When a Si vacancy near the SiO2/4H-SiC interface, with SiO2 on both polar faces (z = 3.2 Å on the 4H-SiC side of interface 1 (Si-face (0001) 4H-SiC against SiO2), bonded to 4 C atoms) is calculated with HSE06 (remark: one site in one model; shallow levels aren't counted; the defect moves or rebonds away from this site), the stable charge state at the VBM of 4H-SiC is 2 e and the most stable charge state when EF lies at the CBM of 4H-SiC is -3 e.